C16H26Cl2CoN2O2 in P-1 / r²SCAN+rVV10 / mean atomic spin moment of cobalt including its induced spin density 3 Bohr magnetons
Mn3Co in P4/mmm / DFT (r2SCAN) / mean atomic spin moment of cobalt including its induced spin density 1.42 Bohr magnetons
Na3CrCl6 in P-31c / r²SCAN+U / mean atomic spin moment of chromium including its induced spin density 3 Bohr magnetons
RuCoSr4O8 in Cmmm / r²SCAN+U / mean atomic spin moment of cobalt including its induced spin density 4 Bohr magnetons / mean atomic spin moment of ruthenium including its induced spin density 3 Bohr magnetons